bare monoclinic HfO2(-111), ordered monolayer of the phosphonic acid C6H2F5O3P (R-PO(OH)2 → RPO3H* + H*, R = pentafluorophenyl, H* on a surface anion), 3.44 molecules per nm², 3 per cell / optB88-vdW on rev-vdW-DF2 geometries (remark: not checked against measurements) / energy of reaction per attached molecule starting from the unfunctionalised substrate and the gas (negative if downhill) -3.80 eV
Ta-terminated (0001) face of θ-TaN, ordered monolayer of the carboxylic acid C9H18O2 (R-COOH → RCOO* + ½ H2, R = octyl), coverage 4.48 molecules nm⁻², 1 per surface cell / rev-vdW-DF2 (remark: not checked against measurements; the uncoated surface has a lower, rebuilt form; a carboxylate has bent over, and binds through its carbon too) / energy of reaction per attached molecule starting from the unfunctionalised substrate and the gas (negative if downhill) -3.71 eV / energy change per unit area on reaction of the gas with the uncoated surface (negative if energy is released) -16.6 eV/nm²
clean wz-ZnO(10-10) surface, ordered monolayer of the phosphonic acid C6H7O3P (R-PO(OH)2 → RPO3H* + H*, R = phenyl, H* on a surface anion), coverage 2.98 molecules nm⁻², 1 per surface cell / r2SCAN+rVV10 on rev-vdW-DF2 geometries (remark: not checked against measurements) / energy of reaction per attached molecule starting from the unfunctionalised substrate and the gas (negative if downhill) -3.82 eV
clean Co(0001), ordered monolayer of the carboxylic acid C12H25NO2 (R-COOH → RCOO* + ½ H2, R = 11-aminoundecyl), coverage 4.76 molecules nm⁻², 1 per surface cell / r2SCAN+rVV10 on rev-vdW-DF2 geometries (remark: not checked against measurements) / energy of reaction per attached molecule starting from the unfunctionalised substrate and the gas (negative if downhill) -2.10 eV / substrate work function before coating 5.12 eV
clean Ag(111), ordered monolayer of the alkyne C10H18 (R-C≡CH → RCC* + ½ H2, R = octyl), coverage 3.97 molecules nm⁻², 2 per surface cell / rev-vdW-DF2 (remark: not checked against measurements) / energy of reaction per attached molecule starting from the unfunctionalised substrate and the gas (negative if downhill) -0.63 eV / energy change per unit area on reaction of the gas with the uncoated surface (negative if energy is released) -2.5 eV/nm² / substrate work function before coating 4.80 eV
clean Ti(0001), ordered monolayer of the carboxylic acid C11H5F17O2 (R-COOH → RCOO* + ½ H2, R = 1H,1H,2H,2H-perfluorodecyl), coverage 2.25 molecules nm⁻², 1 per surface cell / optB88-vdW on rev-vdW-DF2 geometries (remark: not checked against measurements; r2SCAN+rVV10's magnetism here may be an artefact; a carboxylate has bent over, and binds through its carbon too; without spin, though the layer may be magnetic) / energy of reaction per attached molecule starting from the unfunctionalised substrate and the gas (negative if downhill) -6.19 eV
clean Ni(111), ordered monolayer of the thiol C8H18S (R-SH → RS* + ½ H2, R = octyl), coverage 5.5 molecules nm⁻², 2 per surface cell / BEEF-vdW on rev-vdW-DF2 geometries (remark: not checked against measurements) / energy of reaction per attached molecule starting from the unfunctionalised substrate and the gas (negative if downhill) -1.67 eV / substrate work function before coating 5.28 eV
bare Pd(111), ordered monolayer of the phosphonic acid C8H19O3P (R-PO(OH)2 → RPO3H* + ½ H2, R = octyl), 5.09 molecules per nm², 1 per cell / BEEF-vdW on rev-vdW-DF2 geometries (remark: not checked against measurements; r2SCAN+rVV10's magnetism here may be an artefact) / energy of reaction per attached molecule starting from the unfunctionalised substrate and the gas (negative if downhill) -0.59 eV / substrate work function before coating 5.48 eV
pristine AlN(10-10), ordered monolayer of the amine C18H39N (R-NH2 → RNH2*, R = octadecyl), coverage 2.59 molecules nm⁻², 2 per surface cell / rev-vdW-DF2 (remark: not checked against measurements; protons moved, so the layer isn't quite the equation's product) / energy of reaction per attached molecule starting from the unfunctionalised substrate and the gas (negative if downhill) -3.93 eV / energy change per unit area on reaction of the gas with the uncoated surface (negative if energy is released) -10.2 eV/nm²
clean Rh(111), ordered monolayer of the phosphonic acid C6H7O3P (R-PO(OH)2 → RPO3* + H2, R = phenyl), coverage 3.22 molecules nm⁻², 1 per surface cell / rev-vdW-DF2 (remark: not checked against measurements) / energy of reaction per attached molecule starting from the unfunctionalised substrate and the gas (negative if downhill) -1.11 eV / energy change per unit area on reaction of the gas with the uncoated surface (negative if energy is released) -3.6 eV/nm² / substrate work function before coating 5.46 eV
pristine GaN(10-10), ordered monolayer of the thiol C2H6S (R-SH → RS* + H*, R = ethyl, H* on a surface anion), coverage 2.43 molecules nm⁻², 2 per surface cell / r2SCAN+rVV10 on rev-vdW-DF2 geometries (remark: not checked against measurements) / energy of reaction per attached molecule starting from the unfunctionalised substrate and the gas (negative if downhill) -3.04 eV
clean Cu(110), ordered monolayer of the thiol C12H26S (R-SH → RS* + ½ H2, R = dodecyl), coverage 5.58 molecules nm⁻², 1 per surface cell / rev-vdW-DF2 (remark: not checked against measurements; without the metal adatoms that real thiolates bind; a thicker slab binds a little more weakly) / energy of reaction per attached molecule starting from the unfunctionalised substrate and the gas (negative if downhill) -2.41 eV / energy change per unit area on reaction of the gas with the uncoated surface (negative if energy is released) -13.4 eV/nm²